HSE06 gives Ir₇Hg (space group Fm3̄m) a calculated VBM–CBM gap of 0.00 eV.